First-principles data

compound  space group  system  theory  remark  result
gas-phase ion-pair formation e⁻ + Ru(NMe2) → Ru⁺ + NMe2⁻ + e⁻  -  -  ωB97M-V//ωB97X-D3(BJ)  not checked against measurements; an atom's spin-orbit lowering may be too small  thermodynamic threshold (T = 0 K) 8.74 eV
Si dangling bond (backed by two Si and one O) with P in place of the Si near the interface of Al2O3 on Si(001)  -  0.6 Å into the Si from interface 1, the upper (001) face of Si against Al2O3  TASK  one site in one model; shallow levels aren't counted; the defect moves or rebonds away from this site  stable charge state at the Si VBM -1 e; stable charge state with the Fermi level at the conduction band minimum of Si -2 e
decomposition of adsorbed Al(CH3)3I to adsorbed Al(CH3)2I and adsorbed CH3 on Al-terminated θ-CuAl2(001)  -  -  harmonic transition-state theory on r2SCAN+rVV10//rev-vdW-DF2  the same calculation in rev-vdW-DF2 missed its lab check on barriers  base-10 logarithm of the forward reaction rate constant in s⁻¹ at 200 °C 8.2; base-10 logarithm of the forward reaction rate constant in s⁻¹ at 300 °C 9.1; base-10 logarithm of the forward reaction rate constant in s⁻¹ at 400 °C 9.7; log10(k_rev/s⁻¹) at 300 °C, per site at unit coverages 3.9
gaseous S3  -  name: trisulfur  ωB97M-V without VV10//ωB97X-D3(BJ)  -  dipole moment 0.56 D
Sc3Ni4Ge4 (scandium nickel germanide)  Immm  r2SCAN structure, axes a < b < c  r2SCAN+SOC  -  ballistic conductance per unit area across the (001) plane 0.306 ×10¹⁵ S/m²; ballistic conductance per unit area across the (100) plane 0.383 ×10¹⁵ S/m²; ballistic conductance per unit area across the (010) plane 0.259 ×10¹⁵ S/m²; ballistic conductance per unit area across the (110) plane 0.359 ×10¹⁵ S/m²; ballistic conductance per unit area across the (101) plane 0.378 ×10¹⁵ S/m²; ballistic conductance per unit area across the (011) plane 0.276 ×10¹⁵ S/m²
a-HfO2 (6.7 OH/nm²)  -  hexanethiol adsorbed, 1.19 nm² cell, gas at 10 Pa  transition-state theory on r2SCAN+rVV10  not checked against measurements; one patch of a glass that a learned potential made  log10(equilibrium coverage) of the molecularly adsorbed species at 250 °C, as a fraction of sites and with reactions neglected -2.9
a-WO3 (4.1 OH/nm², model of W native oxide) vs. a-SiO2 (4.1 OH/nm²)  -  initial uptake of bis(cyclopentadienyl)dihydridomolybdenum with no inhibitor, precursor at 10 Pa  transition-state theory on optB88-vdW//r2SCAN+rVV10 (no better than guessing on published processes)  r2SCAN+rVV10 missed its lab check on sticking probabilities; first steps on ideal surfaces, not a film's selectivity; one patch of a glass that a learned potential made; the slab has a lower form; this approach missed its lab check on selectivity; uptake on SiO2 may be too high  log10(rate on oxidised W / rate on SiO2) at 350 °C 1.0
amorphous HfO2 layer between (111)-oriented TiN electrodes with an additional 5.2 oxygen atoms per square nanometre  -  mean line of the regular Ti atoms inside the electrode in a stack  LAK ΔSCF on r2SCAN geometries  one small model of the interface; the stack has a lower, rebuilt form  Ti 2p3/2 CEBE (zero at E_F, scale calibrated to one measured line) 455.08 eV
missing oxygen atom in amorphous In-Zn oxide with an In-to-Zn atomic ratio of 1:1  -  mean over sites  DD-PBE0  a learned potential made the glass; not checked against measurements  lowest one-hop vacancy diffusion barrier, q = +2 0.58 eV
amorphous InGaZnO4 (cooled at 270 K/ps)  -  Zn atom (bonded to 5 O; 3.64 Å from the defect) at interstitial H (charge -1; as H on metal; nearest metals Zn at 1.7 Å, In at 1.8 Å, Ga at 2.5 Å, Zn at 3.3 Å and Zn at 3.3 Å)  HSE06 on r2SCAN geometries  such values missed their lab check; a learned potential made the glass; usually not the lowest form at this charge; the sign means little, as η is near 1  C_Q(⁶⁷Zn) 6.5 MHz
SiF3CH3* → SiF2CH3* + F* on Si-terminated tetragonal MoSi2(112) with 14.5 F/nm² preadsorbed  -  1.24 nm² cell  RPBE//rev-vdW-DF2  the surface itself rearranges; the layer rearranges into a higher form than its reference, and a lower one may exist; an adsorbed state may be short-lived; the layer has a lower arrangement that the search missed; counts from the reactant's rearranged layer; the top may be too high, as its layer is in a higher form than the reactant's; may include a further rebuilding of the surface  reverse reaction barrier with respect to separately adsorbed products 0.99 eV
the reaction CCCC* → 2 C2* on Al-terminated Al3Ta(110)  -  -  rev-vdW-DF2  this method missed its lab check  activation energy (E_a) relative to the adsorbed reactant state 0.74 eV